DFT results

* SrPtGa₃ [I4mm, #107]: r2SCAN calculated band gap 0.00 eV
* Cu2InRuO6 [P-1]: HSE06 calculated band gap 1.86 eV
* BaPdO(AsO₄) [C2/c, #15]: r2SCAN calculated band gap 0.11 eV
* Y₃RhO₆ [R3̄, #148]: HSE06 calculated band gap 3.87 eV
* CaTcF₆ [R3̄, #148]: HSE06 calculated band gap 4.54 eV
* PdSnS₄ [P2/m, #10]: r²SCAN+rVV10 calculated band gap 0.49 eV
* Na₂Li₂IrO₄ [C2/m, #12]: HSE06 calculated band gap 1.49 eV
* La2PtSi2 [C2/m]: HSE06 calculated band gap 0.00 eV